DFT results

compound; system; method; remark; ⁹¹Zr principal hyperfine coupling constant of smallest magnitude [MHz]; intermediate-magnitude principal value of the ⁹¹Zr hyperfine tensor [MHz]; largest-magnitude principal value of the ⁹¹Zr hyperfine tensor [MHz]
m-ZrO2; C_O–Sr_Zr center, charge +1, spin 1/2, on the O site with 3 Zr at a mean 2.09 Å, about C1 symmetry, nucleus: Zr with 6 O at 2.00 to 2.30 Å and 1 C at 2.43 Å, 2.43 Å from the atom with the most spin; HSE06; "this charge is never the stable one; the isotropic part is numerically unsure by about 3 MHz; the isotropic part lacks core polarization"; -20.1; -20.7; -37.4